1. Cu2 Ge1 Mg1 Se4(110) slab (No. 121), top layer Se, then 2 Cu and, on the other side, top layer MgGeSe2, then Se: DFT-r2SCAN average surface formation energy 0.53 J m-2, mean tensile surface stress averaged over in-plane directions 0.5 N/m
2. YF3 (Pnma), O migration by the interstitial mechanism, orthorhombic, charge 0: DFT-r2SCAN migration barrier in all three dimensions 0.74 eV
3. Nb3 Re1 Se8 (No. 8): r²SCAN+rVV10 exfoliation energy 23.1 meV/Å², per-atom exfoliation energy 77 meV atom⁻¹, ionisation energy of the monolayer 5.65 eV
4. zinc-blende ZnSe (F-43m), Li on Zn's site next to Li on Zn's site: DFT-r2SCAN lowest obtained energy ΔE_min at 5.67 Å defect spacing and charge -2, measured from the closest-pair configuration -0.15 eV
5. AgAlTe2 (I-42d), interstitial Ag, in the growth that favours it most: r²SCAN+rVV10 with HSE06 band edges E_f(q = +1, E_F = E_VBM) 0.13 eV, E_f(q = -1, E_F = E_VBM) 3.71 eV, E_f(q = -2, E_F = E_VBM) 6.55 eV
6. Cu2 Nb8 O21(010) slab (No. 12), top layer a half-occupied layer of Cu, then 6 O: DFT-r2SCAN surface energy γ 0.78 J m-2
7. ZrO2 (Pca21), P on O's site, site 4a at 0.13 0.43 0.36: r²SCAN with HSE06 band edges (remark: further charges may be stable) E(+3/+1) - E_VBM 2.83 eV, E_CBM - E(+3/+1) 2.66 eV, E(+1/-1) - E_VBM 3.21 eV, E_CBM - E(+1/-1) 2.29 eV
8. SrRuO3 (C2221), (001) surface, ending in half a plane of SrO over O and Ru: DFT-r2SCAN outward relaxation of surface O atoms relative to the slab center 0.22 Å, outward relaxation of surface Sr atoms relative to the slab center 0.03 Å